H interstitial in the interfacial region of amorphous Al2O3 on the (-201) surface of β-Ga2O3, 5.0 Å into the β-Ga2O3 from interface 2, bonded to 1 O at charge +1, bonded to 2 Ga at charge -1
functional: HSE06
remark: one site in one model; shallow levels aren't counted
stable charge across the gap of β-Ga2O3: 1 e